Simulation summary

ferroelectric t-PbTiO3(001) (P4mm) between (001)-oriented iron plates with no voltage across them (17 cation planes with PbO outermost, Fe in the bcc structure strained to the film's in-plane cell, sharp-interface monodomain model) was studied in r²SCAN+rVV10 (remark: this method missed its lab check; carriers spilled into the film in r2SCAN+rVV10, so barriers and fields reflect a pinned band edge, not the interface; includes any change in the interface's bonding), where its effective screening length equals 0.034 Å.